Task: estimate the r2SCAN result for PbFCl-type PrOCl (P4/nmm) (at 300 K).
Answer: a-axis lattice thermal conductivity 7.7 W/m-K, κL along b 7.7 W/m-K and LTC along the c-axis 2.2 W/m-K

Q: What does r2SCAN+U give for CrVO3 (R-3) (at 300 K)?
A: The a-axis lattice thermal conductivity is 33 W/m-K, the κL along b is 33 W/m-K and the LTC along the c-axis is 36 W/m-K.

Q: What does r2SCAN give for MgK2H4 (I4/mmm) (at 300 kelvin)?
A: The a-axis lattice thermal conductivity is 11 W/m-K, the κL along b is 11 W/m-K and the LTC along the c-axis is 5.1 W/m-K.

Q: What does r2SCAN give for ordered Ga0.5Al0.5P (R3m) (at 600 kelvin)?
A: The a-axis lattice thermal conductivity is 26 W/m-K, the κL along b is 26 W/m-K and the LTC along the c-axis is 20 W/m-K.